Within WC, RbNa5S6 (Amm2, No. 38) is found to have a hole effective mass (harmonic mean over directions) of 1.310 m₀.

ordered PbZr0.5Ti0.5O3 (Pmm2, No. 25) (-0.5% biaxial strain in the (001) plane) was studied in r2SCAN, where its theoretical Eg (direct) equals 2.728 eV.

Within AM05, FePd (Pm-3m) (remark: not the ground state) is found to have a net spin moment of 1.70 μ_B/atom. In experiments on FePd (disordered fcc, Fm-3m), the saturation moment per atom is 1.5 μB (298 K, atomically disordered).

Within PBEsol, ordered W0.75Mo0.25TiSi2 (Pm, No. 6) (+1.6% biaxial strain in the (010) plane) is found to have a density of states within about 0.4 eV of the Fermi energy of 0.647 states/eV per atom, a total energy per atom referenced to zero strain of 6.758 meV/atom and an average in-plane stress (tensile positive) of 4.320 GPa.